Calculated properties

orthorhombic Cu<sub>6</sub>AlSi (copper aluminum silicide) (space group Pmm2); r2SCAN meta-GGA; ρ<sub>calc</sub> 7.62 g/cc; formation energy ΔE<sub>cp</sub> relative to the most competing phases 65 meV atom⁻¹; cohesive energy 4.03 eV/atom; DOS at E<sub>F</sub> 0.27 per eV per atom
Mg4ZnTi15N20 (space group P4/m); r2SCAN meta-GGA; ρ<sub>calc</sub> 5.08 g/cc; formation energy ΔE<sub>cp</sub> relative to the most competing phases 21 meV atom⁻¹; cohesive energy 6.06 eV/atom; DOS at E<sub>F</sub> 0.23 per eV per atom
triclinic silver metagermanate (Ag<sub>2</sub>GeO<sub>3</sub>) (space group P-1); r2SCAN meta-GGA; ρ<sub>calc</sub> 6.89 g/cc; formation energy ΔE<sub>cp</sub> relative to the most competing phases 54 meV atom⁻¹; cohesive energy 3.96 eV/atom
tetragonal Tl<sub>4</sub>SrTe<sub>3</sub> (thallium strontium telluride) (space group I4/mcm); r2SCAN meta-GGA; ρ<sub>calc</sub> 7.81 g/cc; formation energy ΔE<sub>cp</sub> relative to the most competing phases 10 meV atom⁻¹; cohesive energy 2.89 eV/atom
hexagonal intermetallic RhIrAl<sub>6</sub> (space group P-6m2); r2SCAN meta-GGA; ρ<sub>calc</sub> 6.22 g/cc; formation energy ΔE<sub>cp</sub> relative to the most competing phases 6 meV atom⁻¹; cohesive energy 4.98 eV/atom; DOS at E<sub>F</sub> 0.18 per eV per atom
rhombohedral Tm<sub>6</sub>SeO<sub>12</sub> (space group R-3); HSE06 hybrid DFT; ρ<sub>calc</sub> 9.00 g/cc; formation energy ΔE<sub>cp</sub> relative to the most competing phases 13 meV atom⁻¹
perovskite potassium metatantalate; r2SCAN meta-GGA; ρ<sub>calc</sub> 7.01 g/cc; formation energy ΔE<sub>cp</sub> relative to the most competing phases -86 meV atom⁻¹; cohesive energy 6.39 eV/atom; vs experimental value: density = 7.015 g/cm³ (cubic, single crystal)
willemite-II Si3N4 (space group I-43d); r2SCAN+rVV10; ρ<sub>calc</sub> 3.50 g/cc; formation energy ΔE<sub>cp</sub> relative to the most competing phases 89 meV atom⁻¹; cohesive energy 6.05 eV/atom; vs experimental value: Si3N4 (α, P31c): cohesive energy = 3993.2 kJ/mol, or 5.9124 eV per atom; Si3N4 (β, P63/m): density = 3.1 g/cm³ (ceramic, hot-pressed)
monoclinic MgCd<sub>2</sub>ZnAs<sub>4</sub> (magnesium cadmium zinc arsenide) (space group P2<sub>1</sub>); r2SCAN meta-GGA; ρ<sub>calc</sub> 5.69 g/cc; formation energy ΔE<sub>cp</sub> relative to the most competing phases 69 meV atom⁻¹; cohesive energy 2.36 eV/atom
orthorhombic V<sub>3</sub>SiC (space group Cmcm); r2SCAN meta-GGA; ρ<sub>calc</sub> 5.59 g/cc; formation energy ΔE<sub>cp</sub> relative to the most competing phases 26 meV atom⁻¹; cohesive energy 5.89 eV/atom; DOS at E<sub>F</sub> 0.58 per eV per atom
hexagonal TiVAl<sub>4</sub>B<sub>12</sub> (titanium vanadium aluminum boride) (space group P6/mmm); r2SCAN meta-GGA; ρ<sub>calc</sub> 3.74 g/cc; formation energy ΔE<sub>cp</sub> relative to the most competing phases 52 meV atom⁻¹; cohesive energy 5.74 eV/atom; DOS at E<sub>F</sub> 0.15 per eV per atom
tetragonal TiNb<sub>4</sub>O<sub>5</sub> (titanium niobium oxide) (space group P4/mmm); GGA-PBEsol; ρ<sub>calc</sub> 6.90 g/cc; formation energy ΔE<sub>cp</sub> relative to the most competing phases 6 meV atom⁻¹; DOS at E<sub>F</sub> 0.32 per eV per atom
Be4BC (space group P4/mmm); r2SCAN meta-GGA; ρ<sub>calc</sub> 2.22 g/cc; formation energy ΔE<sub>cp</sub> relative to the most competing phases 91 meV atom⁻¹; cohesive energy 4.90 eV/atom; DOS at E<sub>F</sub> 0.14 per eV per atom
tetragonal VSiO(PO<sub>4</sub>)<sub>2</sub> (space group P4/ncc); r2SCAN+U; ρ<sub>calc</sub> 3.04 g/cc; formation energy ΔE<sub>cp</sub> relative to the most competing phases 6 meV atom⁻¹
tetragonal Ta<sub>5</sub>Se<sub>2</sub> (tantalum selenide) (space group I4/mmm); optB86b-vdW; ρ<sub>calc</sub> 13.43 g/cc; formation energy ΔE<sub>cp</sub> relative to the most competing phases 3 meV atom⁻¹; DOS at E<sub>F</sub> 0.64 per eV per atom
orthorhombic Re<sub>2</sub>CoGaGe<sub>4</sub> (rhenium cobalt gallium germanide) (space group Pnn2); GGA-PBEsol; ρ<sub>calc</sub> 11.26 g/cc; formation energy ΔE<sub>cp</sub> relative to the most competing phases 22 meV atom⁻¹; DOS at E<sub>F</sub> 0.08 per eV per atom